SevenNet-0 (machine-learned potential) gives titanium aluminide (TiAl) [No. 187] a wavenumber of the lowest-lying optical phonon at the Brillouin zone centre (negative if imaginary) of 137.0 cm^-1.
WC gives Mo₃Mn₃Pt₂ [No. 187] an electronic density of states near the Fermi level (within about 0.2 eV) of 0.965 states/eV per atom.
PET-MAD-S 1.6 (machine-learned potential) gives a two-dimensional structure of Ge₂SSe (remark: doubtful: it relaxed to a cell whose proportions differ from the given one's by over 8%; without LO-TO splitting) a top zone-centre optical mode of 319 cm^-1.
DFT-PBEsol predicts that Nb3Ta3Al2 [R32] (remark: doubtful) has an electronic density of states near the Fermi level (within about 0.2 eV) of 1.400 states/eV per atom.